DFT results

r2SCAN+rVV10 run on a bilayer of α-In2Se3-type In2S3 (fourfold side up) on α-In2Se3-type In2S3 (fourfold side down) sliding from AbBcA BaCcB to AbBcA CbAaC stacking, under a vertical pressure of 8 GPa, sites lettered from the bottom, anions in capitals (remark: not checked against measurements) finished: magnitude of the electrostatic potential step across a lone α-In2Se3-type In2S3 layer on this lattice = 1.64 V